According to PBEsol ΔSCF on r²SCAN+rVV10 geometries, a surface Hf atom (bonded to 4 O and 2 H, and to Si of the adsorbate; 0.8 Å below the adsorbate-free surface's top heavy atom) beside intact adsorbed Si2H6 on clean monoclinic HfO$_2$(001) surface (surface coverage 0.95 nm⁻²) (remark: its lab check passed, but had no case like this; the surface is metastable, as it has a lower form; at best metastable, as a reacted form is lower; a bond of the surface opens; less sure for a transition metal in a compound) has a hafnium 4f7/2 core-electron binding energy shift (ΔCEBE) from the same level in the substrate of -0.17 eV.